Simulation summary

With DFT-r2SCAN, we obtain for an In atom (neighbours O at 2.04, 2.14, 2.17 and 2.51 Å; H at 1.73 Å; nearest metal Ga at 3.22 Å; 1.73 Å from the defect) at an O vacancy holding two H (charge 0; as two H on metals; the missing O was bonded to 2 In and 1 Ga; nearest metals Ga at 1.7 Å, In at 2.2 Å, In at 2.2 Å, In at 3.6 Å and Ga at 3.7 Å) in amorphous oxide of In and Ga in the atomic ratio 1:1 (remark: not checked against measurements; a learned potential made the glass; with the core hole its sign may differ) an initial-state ΔBE(In 1s) vs. the In mean in the defect-free film of 0.07 eV and a ΔE<sub>B</sub>(In 1s, initial state) with respect to the same site in the defect-free cell of -0.21 eV.